Task: estimate the r²SCAN+rVV10 result for Sr5Cu2F12 [C2/m].
Answer: net magnetic moment μ 0.00 μB/atom

Q: What does GGA-PBE give for Ti4Re3Pt [Im-3m]?
A: The ΔH_f is -0.56 eV per atom.

Q: What does HSE06 hybrid DFT give for Al3PS3 [No. 31]?
A: The calculated direct gap E_g^dir is 2.63 eV.

Task: estimate the GGA-PBE result for MnSiB [No. 63] (without spin polarization).
Answer: ΔH_f -0.14 eV per atom